DFT results

interstitial phosphorus just below the silicon-terminated (011) surface of PtSi, axes b < a < c, 1.3 P atoms/nm², most stable site up to 2.37 Å deep
functional: rev-vdW-DF2
remark: metastable, as a structure with a displaced host atom lies over 1 eV lower
signed vertical distance of P above the clean slab's top atoms: -2.39 Å
r(P–nearest Si): 2.20 Å
r(P–nearest Pt): 2.42 Å
AIM atomic charge q_P: -0.63 e